DFT results

Within DFT (LDA), a (001)-oriented slab of Pt6Ni2Al (thickness ≈ 8 Å, indices referred to the ordered cell, Rh substituted for the outermost Pt) is found to have a calculated electronic band gap of 0.00 eV. Within r2SCAN+rVV10, a sheet of CoI3 (C2/m) (2 layers) is found to have a mean nearest-neighbour (NN) spacing of 2.590 Å, an out-of-plane distance between the outermost atoms of 9.448 Å and an average spacing between neighboring layers of 6.504 Å. ZrCu2Ga (Fm-3m) was studied in DFT-HSE06 (remark: doubtful: it includes the strain energy of another functional's geometry), where its E_f equals -0.35 eV atom⁻¹. Ru5Ni3 (P3m1) was studied in DFT-r2SCAN, where its DOS within ~0.2 eV of E_F equals 1.132 states/eV per atom, its G_Hill equals 127.5 GPa, its polycrystalline Young's modulus (Hill) equals 332.6 GPa, its elastic stiffness coefficient c11 equals 480.6 GPa, its elastic stiffness coefficient c12 equals 199.0 GPa and its elastic stiffness coefficient c13 equals 173.1 GPa. Within DFT-HSE06, Au substituting for Mg in MgTi2Sn (P4/mmm) (1 in 8) is found to have a substitutional energy of -0.80 eV. Within HSE06+D3, C3N2H4I (C2/m) is found to have an effective mass of electrons of 1.73 m_e. a (010)-oriented MgCu2In2S5 surface (Cm) (7.9 Å thick) was studied in DFT-r2SCAN, where its CBM depth below vacuum equals 4.14 eV. Cs2ZnCl4F (P4/mmm) was studied in SevenNet-l3i5 (machine-learned potential), where its G_Hill equals 7.41 GPa, its polycrystalline Young's modulus (Hill) equals 18.99 GPa, its elastic stiffness coefficient c11 equals 19.30 GPa, its elastic stiffness coefficient c12 equals 8.03 GPa, its elastic stiffness coefficient c13 equals 12.88 GPa and its elastic stiffness coefficient c33 equals 30.67 GPa. Pb substituting for Mn in quadruple perovskite YMn3Al4O12 (1 of 6 replaced) was studied in DFT-PBEsol (remark: not the ground state; doubtful), where its net μ_spin per cell equals 19 μ_B. A neutral Ta monovacancy (8-fold site) in Ta8Cr (I4/mmm) (27-site supercell) was studied in TM, where its DOS within ~0.4 eV of E_F equals 1.234 states/eV per atom. IrCo2Pt (R-3m) was studied in DFT-PBEsol, where its frequency of the lowest Γ-point optical mode (negative values denote imaginary frequencies) equals 66.57 cm⁻¹. a (10-11)-oriented WPd4 surface (R-3m) (4.8 Å thick) was studied in WC (remark: doubtful: it includes the strain energy of another functional's geometry), where its specific surface energy equals 2.18 J m⁻². Cs2I3BrF2 (I4mm) was studied in r2SCAN+rVV10, where its average volume per atom equals 36.2 Å3/atom. Within DFT-PBEsol, Hf6GaBi2 (P-62m) is found to have a DOS within ~0.2 eV of E_F of 0.354 states/eV per atom, a G_Hill of 53.87 GPa, a polycrystalline Young's modulus (Hill) of 140.2 GPa, an elastic stiffness coefficient c11 of 196.2 GPa, an elastic stiffness coefficient c12 of 92.68 GPa and an elastic stiffness coefficient c13 of 85.44 GPa. A neutral B vacancy (site 3 of 4) in B4P3As (P3m1) (32-atom cell, from the pure elements) was studied in DFT-r2SCAN, where its defect formation energy equals 2.41 eV. a (010)-oriented ordered Mg0.25Zn0.75S0.25Se0.75 surface (Cm) (6.0 Å thick) was studied in DFT (LDA) (remark: doubtful: it includes the strain energy of another functional's geometry), where its specific surface energy equals 0.61 J m⁻².